According to r2SCAN+rVV10, UAgBa$_{3}$S$_{6}$ [R-3c, no. 167] has a phonon contribution to the Helmholtz free energy (T = 50 K) of 26 meV/atom, a phonon contribution to the Helmholtz free energy (T = 100 K) of 19 meV/atom, a phonon contribution to the Helmholtz free energy (T = 200 K) of -6 meV/atom, a phonon contribution to the Helmholtz free energy (T = 298 K) of -42 meV/atom, a phonon contribution to the Helmholtz free energy (T = 600 K) of -197 meV/atom and a phonon contribution to the Helmholtz free energy (T = 1000 K) of -461 meV/atom.
According to r2SCAN meta-GGA, pseudowollastonite (CaSiO3) [C2/c] has a phonon contribution to the Helmholtz free energy (T = 50 K) of 83 meV/atom, a phonon contribution to the Helmholtz free energy (T = 100 K) of 82 meV/atom, a phonon contribution to the Helmholtz free energy (T = 200 K) of 74 meV/atom, a phonon contribution to the Helmholtz free energy (T = 298 K) of 59 meV/atom, a phonon contribution to the Helmholtz free energy (T = 600 K) of -20 meV/atom and a phonon contribution to the Helmholtz free energy (T = 1000 K) of -176 meV/atom.
At the r2SCAN+U level, Ba2Co(BO3)2 [C2/m] shows a phonon contribution to the Helmholtz free energy (T = 50 K) of 82 meV/atom, a phonon contribution to the Helmholtz free energy (T = 100 K) of 80 meV/atom, a phonon contribution to the Helmholtz free energy (T = 200 K) of 69 meV/atom, a phonon contribution to the Helmholtz free energy (T = 298 K) of 51 meV/atom, a phonon contribution to the Helmholtz free energy (T = 600 K) of -37 meV/atom and a phonon contribution to the Helmholtz free energy (T = 1000 K) of -207 meV/atom.
At the r2SCAN+rVV10 level, ordered SnTe$_{0.25}$S$_{0.75}$ [Pm, no. 6] shows a phonon contribution to the Helmholtz free energy (T = 50 K) of 23 meV/atom, a phonon contribution to the Helmholtz free energy (T = 100 K) of 16 meV/atom, a phonon contribution to the Helmholtz free energy (T = 200 K) of -10 meV/atom, a phonon contribution to the Helmholtz free energy (T = 298 K) of -48 meV/atom, a phonon contribution to the Helmholtz free energy (T = 600 K) of -207 meV/atom and a phonon contribution to the Helmholtz free energy (T = 1000 K) of -478 meV/atom.
According to r2SCAN+rVV10, CH3LiO3 [Pna21] has a phonon contribution to the Helmholtz free energy (T = 50 K) of 178 meV/atom, a phonon contribution to the Helmholtz free energy (T = 100 K) of 177 meV/atom, a phonon contribution to the Helmholtz free energy (T = 200 K) of 169 meV/atom, a phonon contribution to the Helmholtz free energy (T = 298 K) of 157 meV/atom, a phonon contribution to the Helmholtz free energy (T = 600 K) of 95 meV/atom and a phonon contribution to the Helmholtz free energy (T = 1000 K) of -28 meV/atom.
According to r2SCAN+rVV10, hexagonal Sb$_{2}$Te has a phonon contribution to the Helmholtz free energy (T = 50 K) of 16 meV/atom, a phonon contribution to the Helmholtz free energy (T = 100 K) of 8 meV/atom, a phonon contribution to the Helmholtz free energy (T = 200 K) of -24 meV/atom, a phonon contribution to the Helmholtz free energy (T = 298 K) of -67 meV/atom, a phonon contribution to the Helmholtz free energy (T = 600 K) of -245 meV/atom and a phonon contribution to the Helmholtz free energy (T = 1000 K) of -540 meV/atom.
At the r2SCAN meta-GGA level, B2 RhMn shows a phonon contribution to the Helmholtz free energy (T = 50 K) of 32 meV/atom, a phonon contribution to the Helmholtz free energy (T = 100 K) of 29 meV/atom, a phonon contribution to the Helmholtz free energy (T = 200 K) of 11 meV/atom, a phonon contribution to the Helmholtz free energy (T = 298 K) of -17 meV/atom, a phonon contribution to the Helmholtz free energy (T = 600 K) of -146 meV/atom and a phonon contribution to the Helmholtz free energy (T = 1000 K) of -377 meV/atom.
According to r2SCAN meta-GGA, RuSr$_{4}$O$_{6}$ [R-3c, no. 167] has a phonon contribution to the Helmholtz free energy (T = 50 K) of 51 meV/atom, a phonon contribution to the Helmholtz free energy (T = 100 K) of 49 meV/atom, a phonon contribution to the Helmholtz free energy (T = 200 K) of 37 meV/atom, a phonon contribution to the Helmholtz free energy (T = 298 K) of 16 meV/atom, a phonon contribution to the Helmholtz free energy (T = 600 K) of -86 meV/atom and a phonon contribution to the Helmholtz free energy (T = 1000 K) of -279 meV/atom.
At the r2SCAN meta-GGA level, tetragonal aluminium sulphide shows a phonon contribution to the Helmholtz free energy (T = 50 K) of 52 meV/atom, a phonon contribution to the Helmholtz free energy (T = 100 K) of 50 meV/atom, a phonon contribution to the Helmholtz free energy (T = 200 K) of 41 meV/atom, a phonon contribution to the Helmholtz free energy (T = 298 K) of 23 meV/atom, a phonon contribution to the Helmholtz free energy (T = 600 K) of -73 meV/atom and a phonon contribution to the Helmholtz free energy (T = 1000 K) of -257 meV/atom.
At the r2SCAN meta-GGA level, Ho$_{2}$O$_{2}$CN$_{2}$ [P-3m1, no. 164] shows a phonon contribution to the Helmholtz free energy (T = 50 K) of 84 meV/atom, a phonon contribution to the Helmholtz free energy (T = 100 K) of 83 meV/atom, a phonon contribution to the Helmholtz free energy (T = 200 K) of 73 meV/atom, a phonon contribution to the Helmholtz free energy (T = 298 K) of 57 meV/atom, a phonon contribution to the Helmholtz free energy (T = 600 K) of -29 meV/atom and a phonon contribution to the Helmholtz free energy (T = 1000 K) of -195 meV/atom.
At the r2SCAN+rVV10 level, MgSb$_{4}$Te$_{7}$ [P-3m1, no. 164] shows a phonon contribution to the Helmholtz free energy (T = 50 K) of 17 meV/atom, a phonon contribution to the Helmholtz free energy (T = 100 K) of 9 meV/atom, a phonon contribution to the Helmholtz free energy (T = 200 K) of -22 meV/atom, a phonon contribution to the Helmholtz free energy (T = 298 K) of -65 meV/atom, a phonon contribution to the Helmholtz free energy (T = 600 K) of -240 meV/atom and a phonon contribution to the Helmholtz free energy (T = 1000 K) of -533 meV/atom.
At the r2SCAN+rVV10 level, Zn(NH3)CO3 [Pna21] shows a phonon contribution to the Helmholtz free energy (T = 50 K) of 175 meV/atom, a phonon contribution to the Helmholtz free energy (T = 100 K) of 174 meV/atom, a phonon contribution to the Helmholtz free energy (T = 200 K) of 165 meV/atom, a phonon contribution to the Helmholtz free energy (T = 298 K) of 152 meV/atom, a phonon contribution to the Helmholtz free energy (T = 600 K) of 87 meV/atom and a phonon contribution to the Helmholtz free energy (T = 1000 K) of -42 meV/atom.
At the r2SCAN meta-GGA level, Sr2NCl [R-3m] shows a phonon contribution to the Helmholtz free energy (T = 50 K) of 33 meV/atom, a phonon contribution to the Helmholtz free energy (T = 100 K) of 30 meV/atom, a phonon contribution to the Helmholtz free energy (T = 200 K) of 12 meV/atom, a phonon contribution to the Helmholtz free energy (T = 298 K) of -17 meV/atom, a phonon contribution to the Helmholtz free energy (T = 600 K) of -147 meV/atom and a phonon contribution to the Helmholtz free energy (T = 1000 K) of -379 meV/atom.
At the r2SCAN+rVV10 level, BiTeSe [C2/m, no. 12] shows a phonon contribution to the Helmholtz free energy (T = 50 K) of 16 meV/atom, a phonon contribution to the Helmholtz free energy (T = 100 K) of 7 meV/atom, a phonon contribution to the Helmholtz free energy (T = 200 K) of -25 meV/atom, a phonon contribution to the Helmholtz free energy (T = 298 K) of -69 meV/atom, a phonon contribution to the Helmholtz free energy (T = 600 K) of -248 meV/atom and a phonon contribution to the Helmholtz free energy (T = 1000 K) of -546 meV/atom.
According to r2SCAN meta-GGA, Pd$_{2}$Sr$_{3}$O$_{6}$ [C2/c, no. 15] has a phonon contribution to the Helmholtz free energy (T = 50 K) of 56 meV/atom, a phonon contribution to the Helmholtz free energy (T = 100 K) of 54 meV/atom, a phonon contribution to the Helmholtz free energy (T = 200 K) of 43 meV/atom, a phonon contribution to the Helmholtz free energy (T = 298 K) of 23 meV/atom, a phonon contribution to the Helmholtz free energy (T = 600 K) of -75 meV/atom and a phonon contribution to the Helmholtz free energy (T = 1000 K) of -261 meV/atom.
At the r2SCAN meta-GGA level, α-bismuth octaborate shows a phonon contribution to the Helmholtz free energy (T = 50 K) of 117 meV/atom, a phonon contribution to the Helmholtz free energy (T = 100 K) of 115 meV/atom, a phonon contribution to the Helmholtz free energy (T = 200 K) of 107 meV/atom, a phonon contribution to the Helmholtz free energy (T = 298 K) of 94 meV/atom, a phonon contribution to the Helmholtz free energy (T = 600 K) of 29 meV/atom and a phonon contribution to the Helmholtz free energy (T = 1000 K) of -106 meV/atom.
At the r2SCAN+rVV10 level, tristrontium diphosphide [I-42d, no. 122] shows a phonon contribution to the Helmholtz free energy (T = 50 K) of 26 meV/atom, a phonon contribution to the Helmholtz free energy (T = 100 K) of 22 meV/atom, a phonon contribution to the Helmholtz free energy (T = 200 K) of 0.0 meV/atom, a phonon contribution to the Helmholtz free energy (T = 298 K) of -34 meV/atom, a phonon contribution to the Helmholtz free energy (T = 600 K) of -179 meV/atom and a phonon contribution to the Helmholtz free energy (T = 1000 K) of -432 meV/atom.
At the r2SCAN meta-GGA level, Ni$_{5}$Sc [P6/mmm, no. 191] shows a phonon contribution to the Helmholtz free energy (T = 50 K) of 37 meV/atom, a phonon contribution to the Helmholtz free energy (T = 100 K) of 34 meV/atom, a phonon contribution to the Helmholtz free energy (T = 200 K) of 19 meV/atom, a phonon contribution to the Helmholtz free energy (T = 298 K) of -7 meV/atom, a phonon contribution to the Helmholtz free energy (T = 600 K) of -128 meV/atom and a phonon contribution to the Helmholtz free energy (T = 1000 K) of -347 meV/atom.
At the r2SCAN+rVV10 level, RbNaPb2As2 [P3m1] shows a phonon contribution to the Helmholtz free energy (T = 50 K) of 17 meV/atom, a phonon contribution to the Helmholtz free energy (T = 100 K) of 9 meV/atom, a phonon contribution to the Helmholtz free energy (T = 200 K) of -23 meV/atom, a phonon contribution to the Helmholtz free energy (T = 298 K) of -67 meV/atom, a phonon contribution to the Helmholtz free energy (T = 600 K) of -244 meV/atom and a phonon contribution to the Helmholtz free energy (T = 1000 K) of -540 meV/atom.
At the r2SCAN meta-GGA level, SrAgSe$_{2}$O$_{6}$ [C2/c, no. 15] shows a phonon contribution to the Helmholtz free energy (T = 50 K) of 59 meV/atom, a phonon contribution to the Helmholtz free energy (T = 100 K) of 56 meV/atom, a phonon contribution to the Helmholtz free energy (T = 200 K) of 42 meV/atom, a phonon contribution to the Helmholtz free energy (T = 298 K) of 19 meV/atom, a phonon contribution to the Helmholtz free energy (T = 600 K) of -87 meV/atom and a phonon contribution to the Helmholtz free energy (T = 1000 K) of -283 meV/atom.
According to r2SCAN+rVV10, Al$_{2}$BiTe$_{4}$ [P4/nnc, no. 126] has a phonon contribution to the Helmholtz free energy (T = 50 K) of 25 meV/atom, a phonon contribution to the Helmholtz free energy (T = 100 K) of 19 meV/atom, a phonon contribution to the Helmholtz free energy (T = 200 K) of -8 meV/atom, a phonon contribution to the Helmholtz free energy (T = 298 K) of -46 meV/atom, a phonon contribution to the Helmholtz free energy (T = 600 K) of -204 meV/atom and a phonon contribution to the Helmholtz free energy (T = 1000 K) of -473 meV/atom.
According to r2SCAN meta-GGA, Zn$_{2}$CuSr$_{2}$P$_{3}$ [P6$_{3}$/mmc, no. 194] has a phonon contribution to the Helmholtz free energy (T = 50 K) of 33 meV/atom, a phonon contribution to the Helmholtz free energy (T = 100 K) of 29 meV/atom, a phonon contribution to the Helmholtz free energy (T = 200 K) of 11 meV/atom, a phonon contribution to the Helmholtz free energy (T = 298 K) of -17 meV/atom, a phonon contribution to the Helmholtz free energy (T = 600 K) of -148 meV/atom and a phonon contribution to the Helmholtz free energy (T = 1000 K) of -380 meV/atom.
According to r2SCAN+rVV10, NbS$_{2}$F$_{2}$ [P-1, no. 2] has a phonon contribution to the Helmholtz free energy (T = 50 K) of 55 meV/atom, a phonon contribution to the Helmholtz free energy (T = 100 K) of 53 meV/atom, a phonon contribution to the Helmholtz free energy (T = 200 K) of 43 meV/atom, a phonon contribution to the Helmholtz free energy (T = 298 K) of 25 meV/atom, a phonon contribution to the Helmholtz free energy (T = 600 K) of -70 meV/atom and a phonon contribution to the Helmholtz free energy (T = 1000 K) of -254 meV/atom.
According to r2SCAN meta-GGA, SrZn2P2 [P-3m1] has a phonon contribution to the Helmholtz free energy (T = 50 K) of 34 meV/atom, a phonon contribution to the Helmholtz free energy (T = 100 K) of 30 meV/atom, a phonon contribution to the Helmholtz free energy (T = 200 K) of 13 meV/atom, a phonon contribution to the Helmholtz free energy (T = 298 K) of -16 meV/atom, a phonon contribution to the Helmholtz free energy (T = 600 K) of -145 meV/atom and a phonon contribution to the Helmholtz free energy (T = 1000 K) of -375 meV/atom.
At the r2SCAN meta-GGA level, sodalite-type Al$_{3}$Li$_{4}$Si$_{3}$O$_{12}$Cl shows a phonon contribution to the Helmholtz free energy (T = 50 K) of 89 meV/atom, a phonon contribution to the Helmholtz free energy (T = 100 K) of 88 meV/atom, a phonon contribution to the Helmholtz free energy (T = 200 K) of 82 meV/atom, a phonon contribution to the Helmholtz free energy (T = 298 K) of 70 meV/atom, a phonon contribution to the Helmholtz free energy (T = 600 K) of 1 meV/atom and a phonon contribution to the Helmholtz free energy (T = 1000 K) of -143 meV/atom.
At the r2SCAN meta-GGA level, NpMgCa$_{2}$N$_{4}$ [I4/mmm, no. 139] shows a phonon contribution to the Helmholtz free energy (T = 50 K) of 60 meV/atom, a phonon contribution to the Helmholtz free energy (T = 100 K) of 59 meV/atom, a phonon contribution to the Helmholtz free energy (T = 200 K) of 50 meV/atom, a phonon contribution to the Helmholtz free energy (T = 298 K) of 33 meV/atom, a phonon contribution to the Helmholtz free energy (T = 600 K) of -56 meV/atom and a phonon contribution to the Helmholtz free energy (T = 1000 K) of -230 meV/atom.
According to r2SCAN meta-GGA, Rb$_{2}$CuV$_{2}$O$_{12}$P$_{2}$ [P2$_{1}$/c, no. 14] has a phonon contribution to the Helmholtz free energy (T = 50 K) of 80 meV/atom, a phonon contribution to the Helmholtz free energy (T = 100 K) of 77 meV/atom, a phonon contribution to the Helmholtz free energy (T = 200 K) of 66 meV/atom, a phonon contribution to the Helmholtz free energy (T = 298 K) of 47 meV/atom, a phonon contribution to the Helmholtz free energy (T = 600 K) of -44 meV/atom and a phonon contribution to the Helmholtz free energy (T = 1000 K) of -216 meV/atom.
At the r2SCAN meta-GGA level, Cr$_{2}$VC [Cmcm, no. 63] shows a phonon contribution to the Helmholtz free energy (T = 50 K) of 62 meV/atom, a phonon contribution to the Helmholtz free energy (T = 100 K) of 61 meV/atom, a phonon contribution to the Helmholtz free energy (T = 200 K) of 53 meV/atom, a phonon contribution to the Helmholtz free energy (T = 298 K) of 38 meV/atom, a phonon contribution to the Helmholtz free energy (T = 600 K) of -46 meV/atom and a phonon contribution to the Helmholtz free energy (T = 1000 K) of -213 meV/atom.
According to r2SCAN+rVV10, AlInTe$_{3}$ [Cc, no. 9] has a phonon contribution to the Helmholtz free energy (T = 50 K) of 24 meV/atom, a phonon contribution to the Helmholtz free energy (T = 100 K) of 17 meV/atom, a phonon contribution to the Helmholtz free energy (T = 200 K) of -11 meV/atom, a phonon contribution to the Helmholtz free energy (T = 298 K) of -49 meV/atom, a phonon contribution to the Helmholtz free energy (T = 600 K) of -210 meV/atom and a phonon contribution to the Helmholtz free energy (T = 1000 K) of -484 meV/atom.
At the r2SCAN+rVV10 level, AlInMnTe$_{4}$ [I-4, no. 82] shows a phonon contribution to the Helmholtz free energy (T = 50 K) of 24 meV/atom, a phonon contribution to the Helmholtz free energy (T = 100 K) of 17 meV/atom, a phonon contribution to the Helmholtz free energy (T = 200 K) of -10 meV/atom, a phonon contribution to the Helmholtz free energy (T = 298 K) of -48 meV/atom, a phonon contribution to the Helmholtz free energy (T = 600 K) of -209 meV/atom and a phonon contribution to the Helmholtz free energy (T = 1000 K) of -481 meV/atom.
According to r2SCAN meta-GGA, NP-SnPtLa has a phonon contribution to the Helmholtz free energy (T = 50 K) of 17 meV/atom, a phonon contribution to the Helmholtz free energy (T = 100 K) of 10 meV/atom, a phonon contribution to the Helmholtz free energy (T = 200 K) of -20 meV/atom, a phonon contribution to the Helmholtz free energy (T = 298 K) of -62 meV/atom, a phonon contribution to the Helmholtz free energy (T = 600 K) of -235 meV/atom and a phonon contribution to the Helmholtz free energy (T = 1000 K) of -524 meV/atom.
According to r2SCAN meta-GGA, caesium hexafluoroplatinate(IV) [P-3m1, no. 164] has a phonon contribution to the Helmholtz free energy (T = 50 K) of 43 meV/atom, a phonon contribution to the Helmholtz free energy (T = 100 K) of 37 meV/atom, a phonon contribution to the Helmholtz free energy (T = 200 K) of 17 meV/atom, a phonon contribution to the Helmholtz free energy (T = 298 K) of -12 meV/atom, a phonon contribution to the Helmholtz free energy (T = 600 K) of -143 meV/atom and a phonon contribution to the Helmholtz free energy (T = 1000 K) of -375 meV/atom.